With DFT-r2SCAN, we obtain for MgNb6O16 [P1, No. 1] an E_f of -2.88 eV per atom.
With DFT-HSE06, we obtain for Ge(BO3)Cl [P2_13, No. 198] an E_f of -1.88 eV per atom.
Calculations on Ca4ZnSi7 [Fmm2, No. 42] with DFT-r2SCAN yield an E_f of -0.42 eV per atom.
Calculations on Sr3Co(CN)3 [P63/m] with DFT-r2SCAN yield an E_f of -0.73 eV per atom.
With r2SCAN+rVV10, we obtain for KB12N12(N3) [P1] an E_f of -1.21 eV per atom.
With r2SCANh, we obtain for Ca5Ta4O15 [P-3c1] an E_f of -3.28 eV per atom.
Calculations on lanthanum metaborate [R3, No. 146] with DFT-r2SCAN yield an E_f of -2.96 eV per atom.
With DFT-r2SCAN, we obtain for BaPd [Fm-3m, No. 225] an E_f of -0.46 eV per atom.